Computed values

formula	space group	case	theory	remark	result
GaN	-	point defect Al<sub>Ga</sub>, charge 0, atom: N with 1 Al at 1.89 Å and 3 Ga at 1.96 Å, 1.9 Å from the defect	DFT (r2SCAN)	-	ground-state Bader charge of N -1.81 e; change in N Bader charge relative to the perfect crystal -0.20 e
amorphous InGaZnO4 with 6.9 OH per nm²	-	N atom (in C6H18HfN3; bonded to 2 C and Hf, and to Ga of the surface) of the adsorbed product of the step O-H* + Hf(NMe2)4 → O-Hf(NMe2)3* + HNMe2, coverage 0.86 per nm²	r2SCAN on r2SCAN+rVV10 geometries	one small patch, and a learned potential made the glass; the surface is metastable, as it has a lower form; the product may have lower forms	Bader charge on N in the ground state -1.28 e; QTAIM charge of N in the presence of the core hole, including the hole's charge -1.21 e; Bader electrons gained by the adsorbate upon core-hole creation (overestimates the charge transfer) 0.26
orthorhombic SiTi	#62	one N atom captured by the Si monovacancy, N next to 5 Ti	DFT (r2SCAN)	-	Bader charge on N -1.62 e; N Bader volume 12.1 Å^3
MIM structure with a monoclinic ZrO<sub>2</sub>(010) dielectric, TiN(001) electrodes and 5.5 × 10¹⁴ cm⁻² of excess O	-	N atom (bonded to 5 Ti at 2.07 to 2.13 Å; 2.2 Å into the electrode from the electrode's outer plane) in a stack	DFT (r2SCAN)	one small model of the interface	Bader charge on N in the ground state -1.74 e